Au-Cu-Sn compound Au2CuSn [P63/mmc] | r²SCAN | net spin moment 0.0 μB/atom
KFe(CN)3 [Fm-3m] | r2SCAN+rVV10 | net spin moment 0.0 μB/atom
K3Fe8F24 (potassium iron fluoride) [Cmmm] | r2SCAN+U+rVV10 (remark: the magnetic order is undecided) | net spin moment 0.0 μB/atom
Na5CoO4 [Pmmn] | PBE | net spin moment 0.4 μB/atom
La-Ir-Au-Bi compound La2IrAuBi2 [P-4m2] | r²SCAN | net spin moment 0.0 μB/atom
Ba-Rh-Zn compound Ba4Rh5Zn3 [Amm2] | r²SCAN | net spin moment 0.0 μB/atom
CsNi2As2 (cesium nickel arsenide) [C2/c] | r²SCAN | net spin moment 0.0 μB/atom
orthorhombic beta-lithium metaaluminate | r2SCAN+rVV10 | net spin moment 0.0 μB/atom
YRhTe (yttrium rhodium telluride) [P63mc] | r2SCAN+rVV10 | net spin moment 0.0 μB/atom
TlCdO2Cl [Pmmn] | rev-vdW-DF2 | net spin moment 0.0 μB/atom
K4Nb2W3O16 (potassium niobium tungsten oxide) [Fmm2] | r²SCAN | net spin moment 0.0 μB/atom
IrF4 [Fdd2] | PBE | net spin moment 0.2 μB/atom
C49 zirconium disilicide | r²SCAN | net spin moment 0.0 μB/atom
Ca-Eu-Ni compound CaEu3Ni4 [Pmm2] | r²SCAN | net spin moment 2.6 μB/atom
BaIn2Ge6 (barium indium germanide) [P2/m] | r²SCAN | net spin moment 0.0 μB/atom
CsCuMnF5 (cesium copper manganese fluoride) [Imma] | r2SCAN+U | net spin moment 0.5 μB/atom
TlSnS2 (thallium tin sulfide) [Fd-3m] | r²SCAN | net spin moment 0.0 μB/atom
TlMo3S3 (thallium molybdenum sulfide) [P63/m] | r2SCAN+rVV10 | net spin moment 0.0 μB/atom
Co3Ni2Be4B (cobalt nickel beryllium boride) [P4/mmm] | r²SCAN | net spin moment 0.0 μB/atom
Ac3SnSe3 (actinium tin selenide) [C2] | r2SCAN+rVV10 | net spin moment 0.0 μB/atom
orthorhombic perovskite EuRhO3 | r²SCAN | net spin moment 1.2 μB/atom
CuMn7O12 [P1] | r²SCAN (remark: the magnetic order is undecided) | net spin moment 0.0 μB/atom
LaBiO2Te [P3m1] | r2SCAN+D4 | net spin moment 0.0 μB/atom
TlAl(CO3)2 [R-3] | r²SCAN | net spin moment 0.0 μB/atom
(H3O)2Ca(SO4)2 [P-1] | r2SCAN+D3 | net spin moment 0.0 μB/atom
Ba2SnBr6 (barium tin bromide) [Pnma] | HSEsol | net spin moment 0.0 μB/atom
NaOH·3H2O [P63] | r2SCAN+rVV10 | net spin moment 0.0 μB/atom
CsKSrI4 (cesium potassium strontium iodide) [Imma] | r²SCAN | net spin moment 0.0 μB/atom
lithium sodium carbonate [P-6] | r²SCAN | net spin moment 0.0 μB/atom
Ta-Nb-Au compound Ta2NbAu [P42/mmc] | r²SCAN (remark: the magnetic order is undecided) | net spin moment 0.1 μB/atom
Li4GdAs2 (lithium gadolinium arsenide) [R-3m] | r2SCAN+rVV10 | net spin moment 1.1 μB/atom
SrLaAgH6 (strontium lanthanum silver hydride) [I4mm] | r2SCANh | net spin moment 0.0 μB/atom